Simulation summary

With DFT-PBE, we obtain for WIrO4 (space group Cmmm) an electronic DOS in a window of about ±0.4 eV centered on the Fermi energy of 0.301 states/eV per atom.

Calculations on a neutral Sn-on-Te antisite (site 4 of 4) in monoclinic CdSnTe2 (cadmium tin telluride) (space group P2/m) (supercell size: 24 atoms) with DFT-PBE yield an electronic DOS in a window of about ±0.4 eV centered on the Fermi energy of 0.308 states/eV per atom.

Calculations on rhombohedral GeSiCSn (space group R3m) with DFT-r2SCAN yield an electronic DOS in a window of about ±0.4 eV centered on the Fermi energy of 0.035 states/eV per atom.

With DFT-r2SCAN, we obtain for RuO2 (space group P42/mnm) an electronic DOS in a window of about ±0.4 eV centered on the Fermi energy of 0.565 states/eV per atom.

Calculations on monoclinic W4VGe3Si7 (space group Cm) with DFT-r2SCAN yield an electronic DOS in a window of about ±0.4 eV centered on the Fermi energy of 0.226 states/eV per atom.

With PBE+D3(BJ), we obtain for Al substituting for Hg in Na2HgSn (space group F-43m) (1 in 8) an electronic DOS in a window of about ±0.4 eV centered on the Fermi energy of 0.234 states/eV per atom.

With WC, we obtain for triclinic Ti4VCrC4 (titanium vanadium chromium carbide) (space group P-1) an electronic DOS in a window of about ±0.4 eV centered on the Fermi energy of 0.543 states/eV per atom.

With DFT-PBEsol, we obtain for Al-site In (14-fold site) in tetragonal Ni-Cu-Al compound NiCu3Al4 (space group P4/mmm) (dopant: In, 6.25%) an electronic DOS in a window of about ±0.4 eV centered on the Fermi energy of 0.244 states/eV per atom.